r²SCAN shifted to the HSE06 gap gives YCrS3 (space group Pnma) a RI (long-wavelength limit) of 3.01, an optical dielectric constant of 9.09, a real refractive index (589 nm) of 3.16, a Δn(λ → ∞) of 0.113, a refractive-index anisotropy at 589 nm of 0.114 and a direct absorption edge (α = 1 μm⁻¹) of 1.51 eV.